Task: estimate the r2SCAN meta-GGA result for Sn on In's site in CuAu-I ordered InGaAs2 (P-4m2) (In and Ga in alternate (001) planes (the real alloy is mostly random), charge +1) (remark: such values missed their lab check, which had only other elements; one k-point can split like atoms by about 0.3 eV).
Answer: initial-state In 3d core-level binding-energy shift relative to the perfect crystal, averaged over 4 atoms 4.2 Å from the defect center 0.24 eV and initial-state Ga 2p core-level binding-energy shift relative to the perfect crystal, averaged over 7 atoms 4.2 Å from the defect center 0.26 eV

Task: estimate the r2SCAN meta-GGA result for the (N_O + H_i) complex in bixbyite diindium trioxide (Ia-3) (q = 0) (remark: such values missed their lab check, which had only other elements).
Answer: initial-state In 3d core-level binding-energy shift relative to the perfect crystal, averaged over 2 atoms 2.2 Å from the defect center -0.04 eV, ΔE_B(In 3d) w.r.t. perfect bulk (initial-state approx., 1 atom, 2.3 Å from defect center) -0.13 eV, ΔE_B(In 3d) w.r.t. perfect bulk (initial-state approx., 1 atom, 3.0 Å from defect center) 0.26 eV, ΔE_B(In 3d) w.r.t. perfect bulk (initial-state approx., 1 atom, 3.3 Å from defect center) -0.04 eV and initial-state In 3d core-level binding-energy shift relative to the perfect crystal, averaged over 2 atoms 3.4 Å from the defect center 0.01 eV